[r²SCAN] Ni7As2Te (I4/mmm): cell volume per atom = 13 A^3/atom
[GGA-PBEsol] AuPt2Sr6 (10-10) (P-31m, no. 162), thickness t = 12.9 Å: E_vac − EF = 2.8 eV
[SCAN+rVV10] wurtzite magnesium telluride: computed maximum bandgap in the neighbourhood of the Fermi energy = 3.012 eV, computed HOMO-LUMO gap = 3.012 eV [measured: band gap = 3.49 eV (β, wurtzite, direct)]
[r²SCAN] Rb2KCu3As2 (R-3m): elastic stiffness constant C33 = 49.14 GPa, elastic stiffness constant C44 = 10.73 GPa, Poisson's ratio νH in the Hill approximation = 0.357, aggregate compressional wave velocity VP = 2.857 km/s, polycrystalline shear wave velocity = 1.347 km/s, Debye temperature derived from elastic moduli = 151.1 K
[SG4] CuNiSiSr (P-6m2, no. 187): near-Fermi-level density of states (DOS, window half-width ≈ 0.4 eV) = 0.502 states/eV per atom
[r2SCAN+SOC] LaMg2Zn4 (100) (I4/mmm, no. 139), thickness t = 10.4 Å (remark: doubtful): near-Fermi-level density of states (DOS, window half-width ≈ 0.2 eV) = 0.451 states/eV per atom
[HSE] N5Nb3V2 (P-6m2, no. 187), N-site O (O_N) (next to 3 Nb and 3 V), 1 out of 20: energy of substitution = -1.3 eV
[PBEsol+D3(BJ)] Cd4Mg2S4SeTe (Cm, no. 8) (remark: doubtful: it includes the strain energy of another functional's geometry): alloy formation enthalpy from the Cm parent compounds Mg2Cd4Se5Te and Mg2Cd4S5Te = 0.918 meV per atom